First-principles data

* BaSr2Mg (space group P4mm): PBEsol volume 45.9 Å³ per atom
* Pd3Mg (space group I4/mmm): HSE12s (remark: without LO-TO splitting) highest zone-center phonon 241 cm⁻¹
* Mg2Zn3O5 (space group I4/mmm): PBEsol volume 9.6 Å³ per atom
* NbCu (space group Cmcm): PBEsol volume 14.5 Å³ per atom
* FeSi2 (space group P4/mmm), -2% uniaxial strain along [001]: vdW-DF3-opt1 calculated band gap 0.00 eV; vs experiment: unstrained FeSi2 (Cmce): band gap = 0.87 eV (direct, optical absorption)
* potassium indium iodide (K3In2I5) (space group C2/m): HSE06 calculated band gap 3.13 eV
* strontium mercury indium germanide (SrHgIn2Ge) (space group I4mm): r²SCAN (remark: doubtful) density of states within about 0.2 eV of the Fermi level 0.291 states/eV per atom
* niobium rhodium silicide (NbRhSi) (space group F-43m): r²SCAN bulk modulus 200 GPa